Simulation summary

Calculations on O-site N (site 4 of 8) in ordered Hf0.75Ti0.25O2 (Pm, no. 6) (1 of 32 replaced) with DFT (PBEsol) yield a total spin magnetic moment of the cell of 1 Bohr magnetons and a largest single-site spin moment (m_max) of 0.572 Bohr magnetons. Calculations on YZr3Al8 (R3m, no. 160) with r2SCAN meta-GGA yield a density of states within about 0.4 eV of the Fermi energy of 0.363 states/eV per atom. Calculations on a neutral Mn-on-Ge antisite in Mn2CuGe (P4/mmm) (32-atom cell, from the pure elements) with PET-OMat-S (machine-learned potential) yield an E_form of 1.12 eV. Calculations on the (010) surface of Sc2S3 (C2/c) (10.8 Å film) with r2SCAN meta-GGA yield an E_surf of 0.51 J m-2.